r2SCAN+rVV10 with HSE06 band edges gives interstitial Cl in trigonal Te (P3121) (remark: an unsure finite-size correction; a lower state may be missing; spin-orbit coupling matters here, and is left out; a charge may not be stable; this method missed its lab check) a transition level ε(+/-) measured from the VBM of 0.53 eV and a transition level ε(+/-) measured down from the CBM of 0.08 eV.
r2SCAN + Boltzmann transport with a constant relaxation time gives Be17Zr2 (R-3m, rhombohedral) (at the r2SCAN equilibrium geometry) (remark: this method missed its lab check on Hall coefficients for a constant mean free path) a 295 K ordinary Hall coeff. (low field, B along a, − for electrons, + for holes) of 1.82 ×10⁻¹⁰ m³/C, an ordinary part of the weak-field Hall coefficient at 295 K for H//c (RH < 0 if electron-like) of 1.20 ×10⁻¹⁰ m³/C and a direction-averaged ordinary low-field Hall coefficient RH at 295 K (negative for electrons) of 1.62 ×10⁻¹⁰ m³/C.
r2SCAN gives an O atom (bonded to 3 In; 2.59 Å from the defect) at an O vacancy holding one H (charge +1; as H on metal; the missing O was bonded to 4 In; nearest metals In at 2.0 Å, In at 2.1 Å, In at 2.4 Å, In at 2.4 Å and In at 3.7 Å) in In2O3 in the amorphous phase (remark: not checked against measurements; a learned potential made the glass; without the cell's charged background, about 0.2 eV higher per unit of positive charge; with the core hole its sign may differ) an initial-state O 1s binding energy relative to the average for oxygen in the defect-free film of 0.04 eV and an O 1s BE shift (initial state only, same atom, defective minus pristine) of 0.15 eV.
PBEsol + Landauer transport gives Σ3 (112)[1-10] symmetric tilt grain boundary of CsCl-structured RuAl with substitutional Co on Ru sites (segregant areal density 1.15 nm^-2) (remark: the same calculation in r2SCAN missed its lab check on pure metals' clean boundaries; the functionals differ widely on the added resistance; what a magnetic solute adds depends strongly on the functional; the functionals differ on the solute's moment; may not be converged) a spin-resolved specific resistance (spin up) of 1.42 fΩ m² and a spin-down channel area-specific resistance of 1.31 fΩ m².
ωB97X-D3(BJ) gives the prereaction complex for gas-phase formation of In(NH2NH)F2 and HF from InF3 and N2H4 by protonolysis (singlet state) a H-F bond distance (bond that forms during the reaction) of 2.10 Å and a MBO(H–F) for the bond formed during the reaction of 0.04.
r2SCAN+rVV10 predicts that an inhibitor layer of benzaldehyde (bound by benzaldehyde → C7H5O* + ½ H2) on clean Cu(111) (slab cell with a surface area of 1.48 nm²) (remark: this method missed its lab check on layers' densities and losses; this layer may not form) has a reaction energy per newly adsorbed molecule as the surface density rises from 0 to 0.7 molecules/nm² of -0.23 eV, a reaction energy per newly adsorbed molecule as the surface density rises from 0.7 to 1.3 molecules/nm² of -0.39 eV, a reaction energy per newly adsorbed molecule as the surface density rises from 1.3 to 2 molecules/nm² of -0.25 eV, a reaction energy per newly adsorbed molecule as the surface density rises from 2 to 2.7 molecules/nm² of -0.42 eV, a reaction energy per newly adsorbed molecule as the surface density rises from 2.7 to 3.4 molecules/nm² of -0.58 eV and a reaction energy per newly adsorbed molecule as the surface density rises from 3.4 to 4 molecules/nm² of -0.67 eV.
ωB97X-D3(BJ) predicts that gaseous BH2(OMe)⁺ (doublet, cation of: methoxyborane) has an E_ZPE of 1.557 eV, a lowest harmonic wavenumber ν̃_min of 34 cm-1 and an ω_max (harmonic) of 3226 cm-1.
r2SCAN gives an In atom (with a share of the trapped electrons; neighbours O at 2.10, 2.10, 2.16, 2.43 and 2.59 Å; nearest metal Ga at 2.60 Å; 2.71 Å from the defect) at interstitial H (charge -1; as a hydroxyl; nearest metals Zn at 2.4 Å, In at 2.7 Å, Ga at 2.7 Å, Zn at 2.7 Å and In at 2.8 Å) in amorphous In-Ga-Zn oxide (In:Ga:Zn = 1:3:2) (remark: not checked against measurements; a learned potential made the glass; metals trap two of the electrons, and in HSE06 such forms are almost never as stable as charge +1; includes a lasting rearrangement of the glass; without the cell's charged background, about 0.2 eV higher per unit of positive charge; with the core hole its sign may differ) an initial-state In 1s binding energy relative to the average for indium in the defect-free film of -0.37 eV and an In 1s BE shift (initial state only, same atom, defective minus pristine) of -0.77 eV.
optB88-vdW//rev-vdW-DF2 gives Co(0001) with adsorbed CH3NC(CH3)NCH2 (remark: the same calculation in rev-vdW-DF2 missed its lab check) an adsorption energy E_ads (negative = bound) of -2.50 eV and a reaction energy to form it from the gases CH4, NH3 and H2 of 3.53 eV.
ωB97M-V/C-PCM//B3LYP-D4 gives the reaction HF + SiF2(OH)(OSiF3) → SiF4 + SiF2(OH)2 in aqueous solution (solutes in molecular (undissociated) form, 1 M in pure water, implicit solvation only) (remark: checked against only a few measurements) a change in Gibbs energy on reaction at 25 °C of -19.7 kJ/mol.
rev-vdW-DF2//r2SCAN+rVV10 predicts that the reaction O-H* + HfCp(OMe)3 → O-Hf(OMe)3* + CpH (HfCp(OMe)3 = (cyclopentadienyl)trimethoxohafnium) on non-crystalline Ta2O5 with 4.7 surface OH groups per square nanometer (slab cell with a surface area of 1.27 nm²) (remark: r2SCAN+rVV10 missed its lab check on barriers; one patch of a glass that a learned potential made; the slab has a lower form) has a transition-state energy referenced to the reactants at infinite separation of -0.99 eV.
optB88-vdW//rev-vdW-DF2 gives the elementary step SiI2CH3* → CH3* + SiI2* over silicon-terminated ZrSi2(021) indexed with c < a < b (remark: not checked against measurements) an energy change of the surface reaction, each species adsorbed on its own of -0.23 eV.
r2SCAN+rVV10 gives yttrium- and gallium-doped Pca2_1 Hf0.5Zr0.5O2 with the two dopants on 6.25% and 6.25% of the cation sites respectively and 3.12% of the O sites vacant for charge compensation (0 GPa, Hf14Zr14Y2Ga2O62 quasirandom supercell, single configuration) a mean Born dynamical charge of Y of 3.95 e, a mean Born dynamical charge of Hf of 5.16 e, a mean Born dynamical charge of Zr of 5.26 e, a mean Born dynamical charge of Ga of 3.43 e and a mean Born dynamical charge of O of -2.59 e.
r2SCAN with spin–orbit coupling + Boltzmann transport with a constant relaxation time predicts that In2IrLa (Cmcm, orthorhombic) (r²SCAN meta-GGA geometry, axes labelled b, c, a from longest to shortest) (remark: the same calculation in r2SCAN missed its lab check on Hall coefficients for a constant mean free path; the mean Hall coefficient's sign depends on the scattering that is assumed) has a 295 K ordinary Hall coeff. (low field, B along a, − for electrons, + for holes) of -4.41 ×10⁻¹⁰ m³/C, an ordinary Hall coefficient R0 at 295 K in a weak field parallel to b (negative for electron-like carriers) of 1.56 ×10⁻¹⁰ m³/C, an ordinary part of the weak-field Hall coefficient at 295 K for H//c (RH < 0 if electron-like) of -0.161 ×10⁻¹⁰ m³/C and a direction-averaged ordinary low-field Hall coefficient RH at 295 K (negative for electrons) of -1.00 ×10⁻¹⁰ m³/C.
ωB97M-V//ωB97X-D3(BJ) predicts that the electron-induced loss of a singly charged hydrogen cation from gas-phase OCH3 leaving neutral HCHO and 2 free electrons (parent molecule: methoxy radical) (remark: not checked against measurements) has a thermochemical reaction threshold ΔE(0 K) of 14.40 eV.
r2SCAN predicts that the P interstitial (P_i) in zinc-blende SiGe (ordered phase of the alloy, lowest-energy point on the hopping path) (remark: a rival form or path lies close; not checked against measurements) has a relaxation volume in charge state +1 with the Fermi level at the valence band maximum of 23.1 Å³ and an Ω_rel for q = +1 with EF at the conduction-band minimum of 20.3 Å³.
HSE06-D3//r2SCAN+rVV10 gives PH3 on the 2×1 reconstructed Si(100) surface terminated by one H per dimer atom (not dissociated, surface concentration 0.85E14 cm-2) (remark: not checked against measurements) an adsorption energy (negative if bound) of -0.32 eV.
RPBE//rev-vdW-DF2 gives TaCl3(ads) → TaCl2(ads) + Cl(ads) on Al-terminated Al3Ta(110) (remark: this method puts whole depositions too far uphill; may be bound too weakly, as this method favours another spin) an energy change of the surface reaction, each species adsorbed on its own of -0.15 eV.
HSE06 on r2SCAN geometries predicts that an O atom (bonded to 1 In, 1 Ga and 1 Zn at 1.81 to 2.18 Å) in a-InGaZnO4 (cooling rate 3 K/ps) (non-defective cell, melt-quench realization 2) (remark: such values missed their lab check; a learned potential made the glass; the sign means little, as η is near 1) has a ¹⁷O QCC (C_Q) of 3.27 MHz.
harmonic transition-state theory on rev-vdW-DF2 gives the surface step cyclo[CH(SiH3)CHCHCHCH]* → (Cp)* + SiH3* on the Ru/Si-terminated CsCl-type RuSi(110) surface (remark: this method missed its lab check on barriers; it probably has a faster way to split) a log10 k_fwd (s⁻¹) at 200 °C of 3.8, a log10 k_fwd (s⁻¹) at 300 °C of 5.7, a log10 k_fwd (s⁻¹) at 400 °C of 7.0, a log10 of the reverse rate coefficient in s⁻¹ per surface site at 300 °C, for unit coverages of the reacting species of 7.3 and a base-10 logarithm of the reactive sticking coefficient at 300 °C of 0.0.
RPBE + a Boltzmann size-effect model gives epsilon-SnCu3 (Pmmn, orthorhombic) (orientation-averaged, single crystal, fully diffuse surfaces, a < b) (remark: not checked against measurements; its bulk resistivity comes from a calculation that missed its lab check) a film resistivity ρ at t = 5 nm, T = 295 K of 17.0 μΩ cm, a film resistivity ρ at t = 10 nm, T = 295 K of 12.4 μΩ cm, a film resistivity ρ at t = 20 nm, T = 295 K of 9.88 μΩ cm and a film resistivity ρ at t = 50 nm, T = 295 K of 8.33 μΩ cm.
rev-vdW-DF2 gives BBB on Al-terminated Al3Ti(110) (remark: the surface itself rearranges) a d(B_ads–Al_surf), shortest of 2.07 Å, a d(B_ads–Ti_surf), shortest of 2.20 Å and a longest B-B bond length in the adsorbate of 1.67 Å.
ωB97M-V/SMD//B3LYP-D4 predicts that Si–O bond cleavage in Si(OH)3-OHf(OH)3 (hafnium silicate cluster model) by OH⁻ in aqueous solution (1 M etchant, 3 more waters treated explicitly, associative channel) (remark: this method missed its lab check; includes the metal's uptake of water; the metal may hold too few waters; forms with a further bridge, which can be much lower, were left out) has a free energy of the pre-reaction complex with respect to the isolated reactants at 25 °C of -87.8 kJ/mol, a Gibbs free energy change at 25 °C from the separated reactants to transition state 1 (Si-O bond-forming step) of -9.2 kJ/mol, a relative free energy ΔG of the adduct IM1 at 25 °C (separated reactants taken as zero) of -18.1 kJ/mol, a second-intermediate free energy referenced to the free reactants (adduct, 25 °C) of -40.5 kJ/mol, a ΔG(TS3, Si–O cleavage) vs. separated reactants at 25 °C of -28.7 kJ/mol and a ΔG(separated reactants → product complex) at 25 °C of -70.5 kJ/mol.
r2SCAN gives an O atom (bonded to 2 In and 1 Ga at 1.85 to 2.20 Å) in amorphous In-Ga-Zn-O (In:Ga:Zn = 3:1:2) (non-defective cell, melt-quench realization 1) (remark: such values missed their lab check; a learned potential made the glass) a ¹⁷O QCC (C_Q) of 4.34 MHz and a quadrupolar asymmetry parameter ηQ of 0.66.
LAK on r2SCAN geometries predicts that an O atom (bonded to 1 In, 1 Ga and 2 Zn; 3.33 Å from the defect) at an O vacancy holding one H (charge +1; as H on metal; the missing O was bonded to 2 In and 1 Zn; nearest metals Zn at 1.8 Å, In at 2.0 Å, In at 2.3 Å, In at 3.3 Å and Zn at 3.5 Å) in amorphous In-Ga-Zn-O (In:Ga:Zn = 2:1:3) (remark: such values missed their lab check; a learned potential made the glass) has a ¹⁷O QCC (C_Q) of -1.33 MHz.
HSE06 gives a vacancy of Al next to a vacancy of O in theta-Al2O3 (C2/m) (in its lowest form at each charge) (remark: the supercell may bias an open shell's anisotropy; not checked against measurements) a hydrostatic strain-induced shift in formation energy for charge state q = +1 at ΔV/V = -1.5%, with EF at the valence band maximum of -24 meV, a hydrostatic strain-induced shift in formation energy for charge state q = +1 at ΔV/V = +1.5%, with EF at the valence band maximum of 8 meV, a formation enthalpy change of the defect in charge state +1 with -2% equibiaxial strain in the (001) plane, Fermi energy at the valence-band edge of -180 meV, a formation enthalpy change of the defect in charge state +1 with +2% equibiaxial strain in the (001) plane, Fermi energy at the valence-band edge of 104 meV, a formation energy relative to the unstrained crystal at -1% strain under [100] uniaxial stress, charge +1, Fermi energy at the valence band edge of -2 meV and a formation energy relative to the unstrained crystal at +1% strain under [100] uniaxial stress, charge +1, Fermi energy at the valence band edge of 4 meV.
HSE06 predicts that a vacancy of Mo in free-standing monolayer MoSSe (Janus 2H) (remark: the spin is unsure; such sites, shapes and spins missed their lab check) has a spin magnetic moment per supercell, charge state -2 of 2 μB.
r2SCAN-D4//ωB97X-D3(BJ) gives the gas-phase dissociative ionization e⁻ + ZrCl4(thf) → ZrCl3(thf)⁺ + Cl + 2 e⁻ (thf: tetrahydrofuran) (remark: not checked against measurements) a thermochemical reaction threshold ΔE(0 K) of 10.47 eV.
LDA predicts that polar orthorhombic (Pca21) Hf0.5Zr0.5O2 with Ca on 3.12% of the cation sites and compensating vacancies on 1.56% of the O sites ((001) film under +2% biaxial strain, one quasirandom Zr16Hf15CaO63 supercell, lowest of the unconstrained polarization-reversal paths found, 32 f.u. reversed) (remark: not checked against measurements; the path passes a structure below both polar states; its saddle is one of uniform reversal) has an activation barrier for ferroelectric switching of 22.1 meV per formula unit.
PBEsol (partly with r2SCAN force constants) + T-matrix and Boltzmann transport predicts that interstitial O in C (Fd-3m) (neutral, 1e20 defects/cm³) (remark: the same calculation in r2SCAN missed its lab check; from a small supercell, whose images affect the defect strongly) has a reduction in lattice thermal conductivity at 300 K of 57 % and an increase in inverse thermal conductivity at 300 K of 0.57 m K/kW.
optB88-vdW//rev-vdW-DF2 predicts that the reaction Ti(N(CH3)2)(NH2)(Cp)* → Ti(N(CH3)2)Cp(NH)* + H* on N/Ti-terminated TiN(100) (remark: the same calculation in rev-vdW-DF2 missed its lab check) has an activation energy from the adsorbed reactant of 0.99 eV.
scalar-relativistic PBE0 predicts that an isolated pair of neutral N and P atoms (lowest electronic state found, relative to the separate atoms) (remark: not checked against measurements) has an E_int at R = 0.8 Å of 67.58 eV, an E_int at R = 0.9 Å of 36.08 eV, an E_int at R = 1 Å of 16.57 eV, an E_int at R = 1.1 Å of 5.149 eV, an E_int at R = 1.2 Å of -1.198 eV and an E_int at R = 1.3 Å of -4.431 eV.